Calculated properties

| Formula | Case | Theory | Remark | r(Si_attacked–C_leaving) [Å] | Distance of the molecule's fluorine atom from the attacked silicon atom [Å] | Distance of the transferred hydrogen atom from the molecule's fluorine atom [Å] | C(leaving)–H(transferred) distance [Å] |
|---|---|---|---|---|---|---|---|
| hydrogenated amorphous silicon carbon nitride (SiCN:H) with 39 at.% H (model composition Si36N22C28H54) | reaction Si-C + HF → Si-F + H-C of one molecule with one Si-C bond, precursor complex at one representative site, r(Si–C) = 1.89 Å, first shell of attacked Si: 3 N + 1 C, of leaving C: 2 H + 2 Si, at 107°, 110° and 115° from the C–Si bond | r2SCAN+rVV10 | the glass is a bond-switching model | 1.88 | 3.12 | 0.99 | 2.81 |